DFT results

## NaScPo₂ in R3̄m
r2SCAN+rVV10 results
heat of formation: -1.1 eV/atom

## SrAg₂IrCl₈ in P2/m
r2SCAN+rVV10 results
heat of formation: -1.2 eV/atom

## Ag₂CuP₂O₇ in C2/c
r2SCAN+U results
heat of formation: -1.7 eV/atom

## La₄BiTe₃ in Cmmm
r2SCAN+rVV10 results
heat of formation: -1.7 eV/atom

## K₃LuCl₆ in R3̄
r2SCAN+rVV10 results
heat of formation: -2.5 eV/atom

## Rb₃PaPu₃S₈ in R3̄m
r2SCAN+rVV10 results
heat of formation: -1.9 eV/atom

## Tutton salt Tl₂Mn(SeO₄)₂·6H₂O
r2SCAN+U results
heat of formation: -1.1 eV/atom

## SmFe₂Ge₂ in I4/mmm
r2SCAN results
heat of formation: -0.5 eV/atom

## Rb₃K₃CrBr₈ in C2/m
r2SCAN+U+rVV10 results
heat of formation: -1.8 eV/atom

## Rb2AuHCl6 in I4/mmm
r2SCAN+rVV10 results
heat of formation: -1.3 eV/atom

## Mg₆AuZn₂ in P3̄m1
r2SCAN results
heat of formation: -0.2 eV/atom

## Sr₂LaPt in P4/nmm
r2SCAN results
heat of formation: -0.6 eV/atom

## CaAu₈Ga₂ in C2/m
r2SCAN results
heat of formation: -0.3 eV/atom

## InAlSe₂ in C2/c
r2SCAN+rVV10 results
heat of formation: -0.8 eV/atom

## RbK2InCl6 in R3
r2SCAN+rVV10 results
heat of formation: -2.0 eV/atom

## Ti₂MnRh₂CuAl₂ in P4̄m2
r2SCAN results
heat of formation: -0.7 eV/atom